Computed values

When the complex formed by iron substituting for gallium and magnesium substituting for gallium in wurtzite GaN (P6_3mc, #186) (charge 0, spin 2, about Cs symmetry, nucleus: Fe with 4 N at 1.85 to 1.93 Å, part of the defect and with the most spin) is calculated with DD-PBE0 on HSE06 geometries (remark: transition-metal guests' couplings missed their lab check; the orbital term is left out, and may be large), the isotropic ⁵⁷Fe hyperfine coupling a is -13.8 MHz and the axial ⁵⁷Fe hyperfine coupling b (A∥ = a + 2b) is -1.58 MHz.